According to LAK on r²SCAN geometries, zinc-blende SiC (3C, F-43m) with 3.7% Ga substitution on the C sublattice (1.8×10²¹ dopants/cm³) (periodic array of neutral dopants, at the undoped r2SCAN lattice, no spin-orbit coupling) (remark: not checked against measurements; the valence band edge is ill-defined) has a computed mean energy of the second-lowest majority-spin impurity band in the gap (above the valence band edge) of 1.10 eV, a computed bottom of the second-lowest majority-spin impurity band in the gap (above the valence band edge) of 0.74 eV, a computed top of the second-lowest majority-spin impurity band in the gap (above the valence band edge) of 1.46 eV, a filling of the second-lowest majority-spin impurity band in the gap of 99 %, a share on Ga of the second-lowest majority-spin impurity band in the gap of 31 % and a neighbor-atom character around Ga of the second-lowest in-gap impurity band in the majority-spin channel of 25 %.
At the LAK on r²SCAN geometries level, heavily In-doped 4H-SiC (P6_3mc) with 2.78% substitution on the C sublattice (1.3×10²¹ cm⁻³) (periodic array of neutral dopants, site beside 4 Si (hexagonal), at the undoped r2SCAN lattice, site symmetry 3m, no spin-orbit coupling) (remark: not checked against measurements; another form is close in energy, and other methods may prefer it) shows a computed mean energy of the second-lowest majority-spin impurity band in the gap (above the valence band edge) of 1.46 eV, a computed bottom of the second-lowest majority-spin impurity band in the gap (above the valence band edge) of 1.31 eV, a computed top of the second-lowest majority-spin impurity band in the gap (above the valence band edge) of 2.07 eV, a filling of the second-lowest majority-spin impurity band in the gap of 100 %, a share on In of the second-lowest majority-spin impurity band in the gap of 31 % and a neighbor-atom character around In of the second-lowest in-gap impurity band in the majority-spin channel of 26 %.
At the TASK on r²SCAN geometries level, 4H-SiC (P63mc) with Al on 6.25% of the C sites (3.0×10²¹ cm⁻³) (periodic array of neutral dopants, site beside 4 Si (hexagonal), at the undoped r2SCAN lattice, site symmetry 3m, no spin-orbit coupling) (remark: not checked against measurements; another form is close in energy, and other methods may prefer it) shows a computed mean energy of the second-lowest majority-spin impurity band in the gap (above the valence band edge) of 1.47 eV, a computed bottom of the second-lowest majority-spin impurity band in the gap (above the valence band edge) of 1.03 eV, a computed top of the second-lowest majority-spin impurity band in the gap (above the valence band edge) of 2.91 eV, a filling of the second-lowest majority-spin impurity band in the gap of 97 %, a share on Al of the second-lowest majority-spin impurity band in the gap of 22 % and a neighbor-atom character around Al of the second-lowest in-gap impurity band in the majority-spin channel of 32 %.